Computed values

According to r²SCAN, for the best-conducting or the mean polarisation, NH<sub>4</sub>WO<sub>3</sub> (P-4m2) has an E<sub>pl</sub> of the lowest plasmon mode (best-conducting or average polarization) of 2.36 eV.
According to r²SCAN+rVV10, Zr3BeAlC4 (R3m) has a spectral width of the transparent region above the lowest plasmon frequency of 0.00 eV, a width of the hyperbolic energy window of 0.58 eV, a chroma √(a*² + b*²) of 8, a CIELAB lightness of 62, an a* of 6 and a CIE b* of -4.
According to r²SCAN, MgTa<sub>2</sub>S<sub>4</sub> (Pnnm) has a computed energy gap of 0.63 eV.
According to HSE, ReAlSi (P4/nmm) has a magnetization M of 0.00 μ_B/atom.
According to Eliashberg theory (on r²SCAN's linear response, with PBEsol's spin-orbit correction), GeSbTe<sub>3</sub> (R3m) (spin-orbit: if heavy) has a superconducting critical temperature T<sub>c</sub> from the isotropic Eliashberg equations of 1.1 K, an anisotropic Eliashberg T<sub>c</sub> (r2SCAN, with any spin-orbit correction) of 1.2 K, a λ<sub>e</sub>-ph of 0.59, a logarithmic average phonon frequency ω<sub>log</sub> in r2SCAN, including any spin-orbit correction of 7.0 meV, a r2SCAN electronic specific heat coefficient γ, including any spin-orbit correction of 9.25 mJ/(mol K²) and a London magnetic penetration depth of the defect-free crystal (r2SCAN plus any SOC correction) of 71 nm.
At the HSE level, HgGaAsBr<sub>2</sub> (Fddd) shows a computed smallest direct band-gap energy E<sub>g</sub>,dir of 2.34 eV.
At the Boltzmann equation in r²SCAN+rVV10 level, Cd3ZnSe4 (P-43m) shows an off-diagonal fraction κ<sub>OD</sub>/κ<sub>L</sub> at 300 K (BTE, r2SCAN) of 3.00 %, a max-to-min anisotropy ratio of the phonon thermal conductivity at 300 K from r²SCAN BTE calculations of 1.00, a smallest eigenvalue of the κ<sub>L</sub> tensor at 300 K (r2SCAN-BTE) of 4.99 W/(m·K), an average phonon linewidth-to-frequency ratio at 300 K from the Boltzmann transport equation with r2SCAN of 2.50 % and a direction-averaged lattice contribution to the thermal conductivity at 300 K from Boltzmann transport theory at the r2SCAN level of 4.99 W/(m·K).
At the r²SCAN+rVV10 level, Mg<sub>3</sub>B<sub>2</sub> (R-3m) shows a magnetization M of 0.00 μ_B/atom.
At the r²SCAN level, ordered MgSe<sub>0.5</sub>S<sub>0.5</sub> (I-42d) shows a mass per unit volume of 2.71 g/cm^3, an E<sub>compound</sub> − E<sub>competing</sub> phases of 22 meV atom⁻¹ and a crystal binding energy relative to isolated atoms of 3.78 eV per atom.
According to r²SCAN's bands fitted to HSE06's (with spin-orbit coupling), Th3As4 (I-43d) (temperature: 600, bands: hse06, carriers: electrons, doping: 19) has an energy gap E<sub>g</sub> of the band structure used, at the HSE06+SOC level of 0.43 eV.
At the the Boltzmann equation for a metal (on r²SCAN's electron-phonon coupling, with PBEsol's spin-orbit correction) level, Lu<sub>4</sub>As<sub>3</sub>Se (Cmmm) (spin-orbit: if heavy) shows an intrinsic (phonon-limited) resistivity ρ<sub>e</sub>-ph at T = 300 K (r²SCAN plus SOC correction, if any) of 16.02 uOhm cm, a phonon-limited resistivity at 300 K along the most conductive direction (r2SCAN, with any spin-orbit correction) of 15.95 uOhm cm, a resistivity along the most resistive direction divided by that along the least resistive (r²SCAN, any spin-orbit correction included) of 1.01, a r2SCAN electron mean free path at 300 K, including any spin-orbit correction of 15.9 nm, a r2SCAN Drude scattering time τ of electrons at 300 K, including any SOC correction of 18.0 fs and a r2SCAN square-wire resistivity ρ (w = 8 nm, T = 300 K, any SOC correction included) of 32.7 uOhm cm.
According to r²SCAN+U, NiAu2GeO4 (P2/m) has a computed energy gap of 0.18 eV.
According to r²SCAN, Cs<sub>8</sub>Zn<sub>3</sub>BeTi<sub>4</sub>O<sub>16</sub> (C2) has a mean atomic volume of 18.4 Å^3/atom.
At the r²SCAN level, Ti<sub>6</sub>GaSbH<sub>2</sub> (I4/mmm) shows a magnetization M of 0.00 μ_B/atom.
At the Boltzmann equation in PET-OMat, on a structure that the potential relaxed and DFT didn't level, Cs<sub>3</sub>MnO<sub>3</sub> (P-1) (temperature: 300) shows a mean lattice thermal conductivity κ<sub>L</sub> at 300 K (BTE, machine learning potential) of 0.58 W/(m·K), a phonon thermal conductivity in the direction of highest conductivity at 300 K from Boltzmann transport calculations with an ML potential of 0.72 W/(m·K), a lowest directional lattice thermal conductivity at 300 K from the Boltzmann transport equation with a machine-learning interatomic potential of 0.40 W/(m·K), a MLIP-based Boltzmann-transport lattice thermal conductivity anisotropy (highest/lowest direction) at 300 K of 1.79, an orientation-averaged phonon thermal conductivity at 300 K excluding phonon-isotope scattering (BTE with MLIP force constants) of 0.58 W/(m·K) and a mode-averaged relative phonon linewidth ⟨Γ/ω⟩ (MLFF + BTE, 300 K) of 7.80 %.
According to r²SCAN, ScHfTe<sub>3</sub> (Imm2) has an elastic shear modulus of 34 GPa and an E-modulus of 81 GPa.
According to r²SCAN+U, Ba<sub>5</sub>Ni<sub>6</sub>O<sub>12</sub> (P1) has a mass per unit volume of 5.42 g/cm^3.
At the r²SCAN level, Ti<sub>2</sub>BeB<sub>3</sub> (Imm2) shows a magnetization M of 0.00 μ_B/atom.
At the linear response in r²SCAN level, ScTi3Mo2C6 (R-3m) shows a λ<sub>e</sub>-ph of 1.19.
According to r²SCAN+rVV10, the (11-20) surface of Ti3Fe4SiTe2 (P3m1) (no spin) has a surface energy γ of 2.20 J/m².
At the r²SCAN level, fluorite-type CuAl2 (Fm-3m) shows a r2SCAN resistivity of a square wire of width 8 nm at 300 K of 12.6 uOhm cm.
At the r²SCAN level, Y<sub>3</sub>Al<sub>5</sub>Si (P-62m) (spin-orbit: if heavy) shows a logarithmic average phonon frequency ω<sub>log</sub> in r2SCAN, including any spin-orbit correction of 17.3 meV and a λ⟨ω²⟩ (r2SCAN, with any SOC correction) of 181 meV².
According to GGA-PBEsol, Pb<sub>2</sub>InPaS<sub>6</sub> (P2<sub>1</sub>/c) has a magnetization M of 0.00 μ_B/atom.
At the r²SCAN+rVV10 level, the Tl2SmCl5 (211) surface (No. 62) (remark: perhaps lowered by a distortion) shows a surface energy γ of 0.33 J/m².